DFT results

## InGaZnO4 (P2/m), magnesium incorporated on the zinc sublattice next to a zinc vacancy, no cation disorder, net spin moment per supercell 1 μB in charge state +1 and 0 μB in charge state 0
HISS results
remark: one charge is never the lowest (negative U)
generalised configuration coordinate offset ΔQ between the +1 and 0 charge states: 3.22 amu^½ Å
maximum displacement of any atom between the q = +1 and q = 0 geometries: 0.26 Å

## AlN, carbon incorporated on the aluminum sublattice, net spin moment: 0 μB for charge +1, 1 μB for charge 0
HISS results
generalised configuration coordinate offset ΔQ between the +1 and 0 charge states: 3.74 amu^½ Å
maximum displacement of any atom between the q = +1 and q = 0 geometries: 0.62 Å

## alpha-Al2O3, interstitial molybdenum atom, net spin moment: 1 μB for charge -1, 0 μB for charge -2
r²SCAN results
remark: one charge is never the lowest (negative U)
generalised configuration coordinate offset ΔQ between the -1 and -2 charge states: 1.29 amu^½ Å
maximum displacement of any atom between the q = -1 and q = -2 geometries: 0.09 Å

## 4H-SiC, scandium incorporated on the silicon sublattice next to a carbon interstitial, Si(k) site, total magnetization 0 μ_B (q = -1) and 1 μ_B (q = -2)
DD-r2SCAN results
generalised configuration coordinate offset ΔQ between the -1 and -2 charge states: 1.11 amu^½ Å
maximum displacement of any atom between the q = -1 and q = -2 geometries: 0.11 Å